V14MoAl in P4/mmm / DFT (r2SCAN) / G 36.0 GPa / Young's modulus E 99.8 GPa / Poisson's ratio ν 0.39 / density 6.42 g/cm³ / bulk modulus of elasticity 145 GPa / A<sub>U</sub> 1.4